Simulation summary

orthorhombic AsOF (Pna21, orthorhombic), +2% strain applied along the [001] axis | r2SCAN+D3(BJ) | E_strain: 0.457 meV atom⁻¹ | uniaxial tensile stress (negative in compression): 0.437 GPa